bare Cu(100) slab, N atom (in C2H6N; bonded to 2 C, and to 2 Cu of the surface) of the adsorbed product of the step Ti(NMe2)4 → Ti(NMe2)3* + NMe2*, coverage 0.99 × 10¹⁴ cm⁻² | PBEsol ΔSCF on r²SCAN+rVV10 geometries (remark: its lab check passed, but had no case like this; the product may have lower forms) | core-level N 1s binding energy (from the Fermi level, calibrated to one measured line) 398.02 eV